GGA-PBEsol run on Ga2Al3N5 (space group I-4m2), neutral N vacancy (next to 4 Ga), 50-atom supercell finished: cell spin magnetic moment = 1 μB, largest local spin magnetic moment μ_spin = 0.040 μB
GGA-PBEsol run on PtPd4Cu4 (space group I4/mmm), (100) surface plane, 8.0 Å slab finished: surface energy γ = 1.87 J m-2
GGA-PBEsol run on Co2AgAl (space group P-6m2) finished: net magnetic moment μ = 0.45 μ_B/atom
r2SCAN+SOC run on Cu2HgGeS3Se (space group Cm), Te atom occupying a Se lattice site, site fraction 1/4 (remark: doubtful: it includes the strain energy of another functional's geometry) finished: substitution energy = 0.57 eV
HSE run on ScZrRuIr (space group F-43m) (remark: doubtful: it includes the strain energy of another functional's geometry) finished: E_form = -1.07 eV atom⁻¹
DFT-LDA run on Bi3SbS3Te3 (space group Cm), neutral antisite Te on the S sublattice (next to 3 Bi and 3 Sb), 30-atom cell, chemical potentials of the pure elements (remark: doubtful: it includes the strain energy of another functional's geometry) finished: defect formation energy = 0.65 eV
r²SCAN run on Ti3N (space group R-3c), (10-10) surface, 7.3 Å film finished: surface energy γ = 2.49 J m-2
rMS-RPBEl run on BaMgAu (space group P-62m) finished: average DOS within approximately ±0.2 eV of the Fermi level = 0.760 states/eV per atom
r²SCAN run on Sc4CSb2 (space group I4/mmm), Sn substituting for Sb, 1 in 10 finished: a = 4.453 angstrom, cell parameter along the c axis = 14.80 angstrom, mean distance between the dopant and its 9 nearest neighbours = 3.090 angstrom, per-atom volume change ΔV/V_0 = 0.128 %
HISS run on CaZnPH (space group P6_3mc) finished: calculated VBM–CBM gap = 1.99 eV
MS-PBEl run on ScHf3Zr2 (space group P-62m) finished: average DOS within approximately ±0.4 eV of the Fermi level = 0.854 states/eV per atom
PET-MAD-S 1.6 (machine-learned potential) run on Ag3Te (space group Pm-3m), (111) surface plane, 9.8 Å slab finished: surface energy γ = 0.44 J m-2
GGA-PBEsol run on Co2PtNi2, (10-11)-oriented film, ca. 9 Å thick, in the ordered crystal's own setting, outermost Co sites occupied by Mn finished: average nearest-neighbor distance = 2.421 angstrom, out-of-plane distance between the outermost atoms = 8.170 angstrom, separation between a replacement atom and the closest atom in the rest of the thin film = 2.433 angstrom
GGA-PBEsol run on La2W3O12 (space group C2/c), Ru atom occupying a W lattice site (4-fold site), site fraction 1/6 finished: cell spin magnetic moment = 2 μB, largest local spin magnetic moment μ_spin = 0.834 μB
PET-MAD-S 1.6 (machine-learned potential) run on Ga8Sn (space group I4/mmm) finished: mean atomic volume = 19.1 Å^3/atom
SOGGA11 run on TiMo2 (space group Fd-3m), Mn atom occupying a Mo lattice site, site fraction 1/16 finished: average DOS within approximately ±0.4 eV of the Fermi level = 0.772 states/eV per atom
HSEsol run on WMoSiGe3 (space group Cm), (010) surface plane, 9.8 Å slab finished: work function φ = 4.97 eV
DFT-LDA run on GaAl3As3Sb (space group P3m1), (11-20) surface plane, 8.2 Å slab finished: ionization potential = 5.29 eV
DFT-LDA run on CoCu5Sn6 (space group R-3) finished: average DOS within approximately ±0.4 eV of the Fermi level = 0.468 states/eV per atom
r²SCAN run on SrYBS4 (space group P21/m), Be substituting for B, 1 in 4 finished: a = 6.242 angstrom, b lattice parameter = 6.207 angstrom, cell parameter along the c axis = 7.990 angstrom, mean distance between the dopant and its 4 nearest neighbours = 2.096 angstrom, per-atom volume change ΔV/V_0 = 0.433 %
GGA-PBEsol run on VCr8 (space group I4/mmm), (100) surface, 17.0 Å film (remark: doubtful: a missing or small moment may come from starting with too little spin, or none) finished: work function φ = 4.35 eV
MS-B86bl run on NaMoCl6 (space group R-3), neutral antisite Na on the Mo sublattice, 32-atom supercell finished: average DOS within approximately ±0.4 eV of the Fermi level = 0.499 states/eV per atom, DOS spin polarization near E_F = -55.95 %, cell spin magnetic moment = 1 μB, largest local spin magnetic moment μ_spin = 0.289 μB
GGA-PBEsol run on In2Al5As6Sb (space group Cm), neutral Al vacancy (site 2 of 5), 42-atom cell, chemical potentials of the pure elements (remark: doubtful) finished: defect formation energy = 3.61 eV
rev-vdW-DF2 run on Te3P4 (space group C2/m) finished: mean atomic volume = 22.5 Å^3/atom